First-principles data

- Sn₂ZrPtS₈, free-standing 2D crystal: PET-MAD-S 1.6 (machine-learned potential) enthalpy of mixing from the two-dimensional end members SnPtS₄ and SnZrS₄ of the same structure type 28.07 meV/atom